When the TiN/o-Hf0.5Zr0.5O2/TiN stack in short circuit ((001)-oriented Pca2_1 film, Ti-terminated (111) electrodes) (8 cation planes thick, ordered alloy, rock-salt TiN strained to fit the film, abrupt single-domain model, polarization counted from cubic fluorite, with Zr in place of all the outermost cations at its top interface, at the top electrode) is calculated with RPBE on r2SCAN+rVV10 geometries (remark: the same calculation in r2SCAN+rVV10 missed its lab check; electrons in the film probably pin an interface's barrier; includes any change in the interface's bonding), the n-type Schottky barrier for P away from the electrode relative to P toward it is 0.56 eV.